Calculated properties

## gaseous ReOF5, name: pentafluorooxorhenium
G0W0@ωB97X-D3(BJ)//ωB97X-D3(BJ) results
remark: not checked against measurements
EB of occupied level 13 (numbered from the HOMO, degenerate levels grouped): 38.5 eV

## the aqueous cleavage of the Al-P bond of AlCl2(H2O)-PH2 (a cluster model of AlP) by OH⁻, 3 further explicit waters, etchant at 1 mol/L, hydrolysis
ωB97M-V/SMD//B3LYP-D4 results
remark: this method missed its lab check; includes the metal's uptake of water; the metal may hold too few waters
electronic complexation energy (reactant complex minus separated reactants): -148.3 kJ mol⁻¹
electronic energy of the transition state relative to the separated reactants (Al-P breaks and H transfer): -100.6 kJ/mol
electronic energy of the exit-channel complex relative to the separated-reactant asymptote: -217.3 kJ mol⁻¹

## aqueous cleavage of the Si-N bond of SiCl(OH)2-NHSiH3 (a cluster model of nitride with leftover Cl) by two HF, 3 further explicit waters, etchant at 1 mol/L, its parts already together, associative path
LC-ωPBE-D3(BJ)/SMD//B3LYP-D4 results
remark: this method missed its lab check; the change with temperature is unreliable; ωB97M-V's Si-N barriers are far below those from measured etch rates
log10(k_Eyring/s⁻¹) per bond at 80 °C with 1 mol/L pre-associated etchant: 3.2

## GaN, gallium vacancy adjacent to a silicon substitutional on gallium, charge -2, C1 symmetry, local vibrational mode: the highest of 6 found about its light atoms, mainly a stretch of N-Si
HSE06 at r2SCAN's lattice results
remark: the defect has a further local mode, which wasn't calculated
wave number within the harmonic approximation: 953 cm^-1

## Si, chromium in an interstitial position adjacent to a substitutional indium dopant, charge +1, spin 2, about Cs symmetry, nucleus: Si with 3 Si at 2.34 to 2.37 Å, 1 In at 2.58 Å and 1 Cr at 2.85 Å, 2.85 Å from the atom with the most spin
PBEsol on HSE06 geometries results
remark: the isotropic part lacks core polarization
isotropic ²⁹Si hyperfine parameter A_iso: -2.66 MHz
axial component b of the ²⁹Si hyperfine tensor (A∥ = a + 2b): -2.26 MHz

## HfSiO4 (I41/amd), La on Hf's site next to N on O's site, charge 0, Cs symmetry
HSE06 at r2SCAN's lattice results
nitrogen–silicon bond distance in the defect center: 1.776 angstrom

## InMe3 adsorbed on bare 4H-SiC(11-20), coverage 0.93 per nm², reacted: split into InCH3 (on C and Si), CH3 (on Si) and CH3 (on C), 2 In-C bonds opened
ωB97M-V//r2SCAN+rVV10 results
remark: the same calculation in r2SCAN+rVV10 missed its lab check; other products may be lower
reactive adsorption energy E_ads vs. gas-phase adsorbate (more negative = stronger binding): -5.35 eV

## CHCHCHCHCHCH* on Pt(111)
rev-vdW-DF2 results
q_Bader(ads): -0.01 e
adsorption-induced work function shift Δφ for a surface area of 1.29 nm² per adsorbate: -1.14 eV
highest unscaled harmonic adsorbate frequency ω_max: 3049 cm^-1

## amorphous ternary oxide containing indium and gallium in a mole ratio of 1 to 1, In atom (bonded to 5 O and 1 H; to 6 O without the defect; 2.42 Å from the defect) at an O vacancy holding one H (charge -1; as H on metal; the missing O was bonded to 3 In and 1 Ga; nearest metals In at 1.6 Å, Ga at 1.7 Å, In at 2.4 Å, In at 2.4 Å and Ga at 3.6 Å)
DFT (r2SCAN) results
remark: not checked against measurements; a learned potential made the glass; metals trap two of the electrons, and in HSE06 such forms are almost never as stable as charge +1; without the cell's charged background, about 0.2 eV higher per unit of positive charge; with the core hole its sign may differ
In 1s binding energy shift in the initial-state approximation, relative to the In mean in the pristine film: 0.33 eV
initial-state contribution to the In 1s binding energy shift, referenced to the same atom with no defect present: 0.58 eV

## α-Ga2O3 (R-3c), Y on Ga's site, neutral
PBEsol (partly with r2SCAN force constants) + T-matrix results
remark: not checked against measurements
frequency of the lowest phonon-scattering resonance, sharp or broad, determined from scattering phase shifts: 3.1 THz

## h-BN, boron vacancy adjacent to a silicon substitutional on boron, at the measured lattice, charge -3, spin 1/2, about C1 symmetry, nucleus: N with 2 B at 1.43 Å and 1 Si at 1.80 Å, 1.8 Å from the atom with the most spin
PBEsol on HSE06 geometries results
isotropic ¹⁴N hfcc: 19.7 MHz
dipolar hyperfine coupling T of ¹⁴N (A∥ = A_iso + 2T): 2.28 MHz
quadrupolar coupling constant CQ for nitrogen-14: -0.67 MHz
spin-up minus spin-down electron count in the atom's Voronoi cell: 0.049 electrons

## amorphous ternary oxide containing indium and zinc in a mole ratio of 2 to 1, O atom (of those within 4 Å) whose 1s level changes most at an O vacancy holding one H (charge +1)
HSE06 ΔSCF on r2SCAN geometries results
remark: not checked against measurements; a learned potential made the glass; without the cell's charged background, about 0.2 eV higher per unit of positive charge; some sites aren't minima in HSE06; some sites include a lasting rearrangement of the glass
mean O 1s binding energy of 24 sites minus that of all O atoms in the defect-free film: 0.18 eV
lowest O 1s core-level shift among 24 sites, relative to the mean O 1s binding energy of the defect-free film: -0.61 eV
maximum ΔEB(O 1s) over 24 sites, referenced to the mean for O in the defect-free film: 0.76 eV
O 1s ⟨ΔEb⟩ over the 6 sites with bonds to 3 In (zero at the mean O binding energy of the film without defects): -0.02 eV
chemical shift of the O 1s binding energy with respect to its average in the defect-free film, averaged over the 6 O atoms bound to 3 In and 1 Zn: 0.36 eV
O 1s ⟨ΔEb⟩ over the 7 sites with bonds to 4 In (zero at the mean O binding energy of the film without defects): 0.37 eV

## As dangling bond backed by one each of As, Ga and In, with an OH group added, near the interface of Al2O3 on As-terminated In0.5Ga0.5As(001), 1.3 Å into the In0.5Ga0.5As from interface 2, the lower As-terminated (001) face of In0.5Ga0.5As against Al2O3
hybrid DFT (HSE06) results
remark: one site in one model; the passivant doesn't stay bonded at the defect; the defect moves or rebonds away from this site; its depth differs with its charge
M_tot (spin) for charge state -1: 1 μ_B
largest Hirshfeld-projected spin on any one atom, an As atom, charge state -1: 0.45 μ_B

## CO/GaAs(100)-(2×2), As dimers with one H apiece, coverage 0.78 per nm², intact
r2SCAN+rVV10 results
slab deformation energy: 0.00 eV
adsorbate contribution to the deformation energy: 0.00 eV
adsorbate-surface interaction energy relative to the deformed fragments: -0.19 eV
ΔEc,nl on adsorption (nonlocal dispersion term): -0.11 eV
ΔZPVE upon adsorption: 0.02 eV
highest harmonic ν̃ of the adsorbate: 2182 cm^-1

## freestanding Hf0.5Zr0.5O2 membrane with (001) faces and 6 cation layers, derived from the polar oIII polymorph (Pca2_1), polar axis c, Hf and Zr in alternate planes, with 1 HCl taken up on each face per 26 Å² cell, faces named by its polarization as cut
LDA on r2SCAN+rVV10 geometries results
remark: not checked against measurements; the film left that phase as it relaxed, and what it became depends on the search; sensitive to the arrangement of H
ΔE_vac (P+ surface minus P− surface): 0.42 eV

## amorphous ternary oxide containing gallium and zinc in a mole ratio of 1 to 5, O atom (bonded to 4 Zn; 3.08 Å from the defect) at an O vacancy holding one H (charge -1; as H on metal; the missing O was bonded to 1 Ga and 3 Zn; nearest metals Zn at 1.6 Å, Zn at 2.2 Å, Zn at 2.2 Å, Ga at 2.3 Å and Zn at 3.3 Å)
DFT (r2SCAN) results
remark: such values missed their lab check; a learned potential made the glass; it may ionize in a larger cell; metals trap two of the electrons, and in HSE06 such forms are almost never as stable as charge +1
nuclear quadrupole coupling constant C_Q of ¹⁷O: 2.22 MHz
η (EFG): 0.36

## gaseous InCl2(OH), name: dichloro(hydroxo)indium
binary-encounter-Bethe (BEB) theory on G0W0 levels//ωB97X-D3(BJ) results
remark: this method missed its lab check
total electron-impact ionization cross section at the peak: 12.4 Å²

## dissociation of adsorbed Si2H6 into 2 SiH3* on Si-terminated tetragonal WSi2(112) precovered with 8.0 Cl atoms nm⁻², 1.24 nm² cell
optB88-vdW//rev-vdW-DF2 results
remark: the same calculation in rev-vdW-DF2 missed its lab check on clean surfaces' barriers; the layer has a lower arrangement that the search missed; the surface itself rearranges; may include a further rebuilding of the surface; no saddle, and the path may rise further
highest energy on the proposed pathway, relative to the vapor-phase reactant: 2.52 eV

## C (Fd-3m), carbon self-interstitial, charge -2, Cs symmetry, local vibrational mode: the 3rd highest of 3 found about its light atoms
DFT (r2SCAN) results
remark: the structure may be metastable in r2SCAN
change in harmonic wavenumber when the defect's carbon-12 atom is replaced by carbon-13: -22.2 cm^-1

## Mo substituting for Al near the interface of amorphous Al2O3 on single-layer MoS2, 5.0 Å into the amorphous Al2O3 from interface 1, at a site bonded to 4 O
HSE06+D3(BJ) results
remark: one site in one model; one charge is only metastable; the glass itself may hold the carrier; includes a wider rearrangement of the stack; not converged with the cell's size; this method missed its lab check; includes rebonding
vertical charge transition level (+3 → +2, at the charge-+3 geometry) above the valence band edge of monolayer MoS2: 1.21 eV
Franck-Condon shift in the final state of the +3 → +2 charge transition: 1.27 eV
1D configuration coordinate offset ΔQ, charge states +3/+2: 4.3 amu^½ Å

## bare TiN(100), C atom (in C4H10AlO; bonded to 3 H and Al) of the adsorbed product of the step AlMe2(OiPr) → AlMe(OiPr)* + Me*, coverage 0.86 per nm²
r2SCAN ΔSCF on r2SCAN+rVV10 geometries results
remark: its lab check passed, but had no case like this; the program warned about the relaxation's electronic state; the product may have lower forms; the hole is probably overscreened in this small cell
C 1s core-level binding energy relative to EF (calibrated against one experimental peak): 284.81 eV

## cubic La2O3 (Ia-3), In on La's site, on the 8a site with 6 O neighbours at a mean 2.45 Å
hybrid DFT (HSE06) results
remark: r2SCAN misplaces the host's 4f levels; the host's gap may be too narrow
transition level (2-/0) above Ev: 3.81 eV
transition level (2-/0) below Ec: 1.13 eV

## aminated monoclinic HfO2(001), with 3.8 bridging NH2 and 3.8 bridging OH per nm², surface N atom (bonded to 3 H and Hf; 1.0 Å above the adsorbate-free surface's top heavy atom) beside reacted H2O (split into OH (on Hf) and H (on N)), coverage 0.95 per nm²
HSE06 ΔSCF on r2SCAN+rVV10 geometries results
remark: its lab check passed, but had no case like this; the surface is metastable, as it has a lower form; other products may be lower
N 1s binding energy (referenced to the vacuum level of the adsorbate-free surface, calibrated to one measured line): 405.13 eV

## amorphous ternary oxide containing gallium and zinc in a mole ratio of 5 to 1, O atom (neighbours Ga at 1.83 Å (which has 4 O), Ga at 1.83 Å (4 O), Ga at 1.98 Å (5 O)), defect-free, quenched sample 7, 1 eV broadening, energy scale calibrated to ZnO's measured peak
r2SCAN with a full core hole results
remark: not checked against measurements; a learned potential made the glass
peak absorption cross section at the oxygen K edge (1st peak out of 4): 1.03 Mb
O K-edge XANES peak height (absolute cross section, 2nd of 4 peaks): 1.00 Mb
photoabsorption cross-section σ at the 3rd of 4 O K-edge peaks: 0.78 Mb
peak absorption cross section σ_peak at the oxygen K edge (4th peak out of 4): 0.38 Mb